At the EV93 level, Sr2HfZr2O8 (C2/m, no. 12) shows an average high-frequency dielectric constant of 3.700 and a direction-averaged n(0) of 1.923.